{"compound": "In₂V₃TiGe₂", "space_group": "P3m1, no. 156", "method": "DFT (r2SCAN)", "E_f [eV atom⁻¹]": 0.07}
{"compound": "Ag₂SrGeS₃Se", "space_group": "P2, no. 3", "method": "PBEsol+D3", "remark": "doubtful: it includes the strain energy of another functional's geometry", "E_f [eV atom⁻¹]": -0.86}
{"compound": "GaPtZr₄", "space_group": "I422, no. 97", "method": "BLYP", "remark": "doubtful: it includes the strain energy of another functional's geometry", "E_f [eV atom⁻¹]": -0.56}
{"compound": "C₄H₃As₃", "space_group": "Pc, no. 7", "method": "DFT-LDA", "remark": "doubtful: it includes the strain energy of another functional's geometry", "E_f [eV atom⁻¹]": 0.67}
{"compound": "AgLiNaF₆", "space_group": "P-31c, no. 163", "method": "DFT-LDA", "remark": "doubtful: it includes the strain energy of another functional's geometry", "E_f [eV atom⁻¹]": -1.95}
{"compound": "Al₂InBAs₄", "space_group": "Cm, no. 8", "method": "LAK", "remark": "doubtful: it includes the strain energy of another functional's geometry", "E_f [eV atom⁻¹]": -0.20}
{"compound": "MnTiHfPb₃O₉", "space_group": "P3m1, no. 156", "method": "DFT (r2SCAN)", "E_f [eV atom⁻¹]": -2.38}
{"compound": "Y2TaMoCSi2", "space_group": "Cm", "method": "DFT-LDA", "remark": "doubtful: it includes the strain energy of another functional's geometry", "E_f [eV atom⁻¹]": -0.63}
{"compound": "InAl₅Sb₂As₄", "space_group": "P3m1, no. 156", "method": "DFT (r2SCAN)", "E_f [eV atom⁻¹]": -0.44}
{"compound": "Cu₂In₃Ca₂", "space_group": "C2/m, no. 12", "method": "DFT (PBEsol)", "E_f [eV atom⁻¹]": -0.30}
{"compound": "Pd₅Pt₆Si", "space_group": "Cmmm, no. 65", "method": "DFT (PBEsol)", "E_f [eV atom⁻¹]": -0.17}
{"compound": "W₈Ta", "space_group": "I4/mmm, no. 139", "method": "DFT (PBEsol)", "E_f [eV atom⁻¹]": -0.05}